We ran r²SCAN on tetragonal Co2BeZn (P4/mmm) and found that its cell volume per atom is 10.6 Å^3/atom.
When a monoclinic La2ScGaO6(112) slab (P21/c) is calculated with r²SCAN, the ionization energy is 6.20 eV.
We ran vdW-DF-cx on rhombohedral Cs2Hg (R-3m) and found that its cell volume per atom is 68.4 Å^3/atom.
We ran GGA-PBEsol on Ca2IrTaO6 (P21/c) and found that its bulk modulus K is 191 GPa.